First-principles data

Compound; Space group; Theory; Remark; Fermi velocity averaged over the Fermi surface [10⁵ m/s]
La3Sn; Pm-3m; AM05; doubtful; 3.202
AlInScSn; Pmmm; r2SCAN; doubtful; 6.326
AlHfInY; P4mm; WC; doubtful; 3.151
GaPdZr2; P4/mmm; HSE06; doubtful; 3.833